Simulation summary

## CoPtSi<sub>2</sub> (space group Pmc2<sub>1</sub>, orthorhombic)
PET-OMat-S (machine-learned potential) results
volume: 13.5 Å³/atom

## HgSO4 (space group Pmn21)
GGA-PBE results
mean electron mass: 0.36 m_e

## Co<sub>2</sub>NiSn<sub>2</sub>S<sub>2</sub> (space group C2/m, monoclinic), under biaxial strain of -2.25% in the (001) plane, other dimensions fixed
GGA-PBE results
density of states within about 0.2 eV of the Fermi level: 0.680 states/eV per atom
spin polarisation near the Fermi level: 2.87 %
largest spin moment on one atom: 0.405 μB
energy relative to the unstrained cell: 11.40 meV/atom
mean in-plane stress, positive in tension: -4.988 GPa

## h-BaTiO<sub>3</sub>, uniaxial [1-100] strain of +2%, laterally clamped
PET-MAD-S 1.6 (machine-learned potential) results
lowest optical phonon at the zone centre (negative if imaginary): -170.1 cm⁻¹

## W<sub>7</sub>Ta (space group P-4m2, tetragonal)
GFN1-xTB (tight binding) results
lowest optical phonon at the zone centre (negative if imaginary): 28.25 cm⁻¹

## CdI2-type HfSe<sub>2</sub>
LDA+SOC results
remark: doubtful: it includes the strain energy of another functional's geometry
energy of formation: -1.31 eV/atom

## ordered Sn<sub>0.25</sub>Si<sub>0.25</sub>Ge<sub>0.5</sub> (space group R3m, rhombohedral), (10-10) biaxial strain, ε = +2%
PW91 results
density of states within about 0.2 eV of the Fermi level: 0.050 states/eV per atom

## ordered Ge<sub>0.125</sub>Si<sub>0.875</sub>C (space group P3m1, trigonal)
GLLB-SC results
hole mass (harmonic mean over directions): 0.648 m_e